DFT results

HSE06 gives a regular C-O bond near the interface of SiO2 on 4H-SiC(1-100) (0.4 Å into the amorphous SiO2 from interface 1, total charge 0, reaction: C-O + H2O → C-OH + H-O) (remark: one path at one site in one model; may include a change elsewhere in the stack; more than one step, with one saddle converged; not checked against measurements) a ΔETS vs. neutral site + H2O(g) of 2.77 eV.